According to DD-r2SCAN, the Fe_i defect in 4H-SiC in P63mc, No. 186 (net spin 2 μB at charge +2 and 3 μB at charge +1, in a metastable form at charge +2) (remark: a lower electronic state was found) has a trap level Et − Ev (2+/+) of 0.37 eV and a trap depth Ec − Et (2+/+) of 3.13 eV.
According to DD-RSH-CAM, the Sb_Si defect in beta-Si3N4 in P63/m, No. 176 (remark: a charge may not be stable; an unsure finite-size correction; the carriers may be the host's own; this method missed its lab check) has a trap level Et − Ev (3-/5-) of 6.60 eV and a trap depth Ec − Et (3-/5-) of 0.28 eV.